When NbVN2 [Pmm2] (3 + 3 superlattice) is calculated with DFT (PBEsol), the volumetric mass density is 7.473 g/cm3, the average nearest-neighbor distance is 2.115 Å, the a-axis lattice constant is 2.748 Å, the unit-cell parameter b is 2.836 Å, the unit-cell edge length c is 14.70 Å and the mean interatomic distance between niobium and its 6 nearest neighbouring atoms is 2.172 Å.

We ran DFT (PBEsol) on RbInTe2 [I4/mcm, #140] and found that its volumetric mass density is 5.360 g/cm3, its average nearest-neighbor distance is 3.037 Å, its a-axis lattice constant is 8.764 Å, its unit-cell edge length c is 7.349 Å and its average distance from the Rb site to its 10 nearest neighbors is 3.716 Å.

When Sr2Y2NaAgSe6 [Amm2, #38] is calculated with hybrid DFT (HSE06), the volumetric mass density is 5.043 g/cm3, the average nearest-neighbor distance is 2.752 Å, the a-axis lattice constant is 10.77 Å, the unit-cell parameter b is 4.227 Å, the unit-cell edge length c is 13.86 Å and the average distance from the Na site to its 4 nearest neighbors is 2.652 Å.

When Hf2ZrPt3Ni3Zn3 [Imm2, #44] is calculated with DFT (r2SCAN), the volumetric mass density is 12.85 g/cm3, the average nearest-neighbor distance is 2.688 Å, the a-axis lattice constant is 4.399 Å, the unit-cell parameter b is 13.21 Å, the unit-cell edge length c is 6.254 Å and the mean interatomic distance between hafnium and its 8 nearest neighbouring atoms is 2.691 Å.